First-principles data

PBE+D3(BJ) gives TiVS4 [P-3m1, no. 164] a ΔHf of -1.2 eV/atom.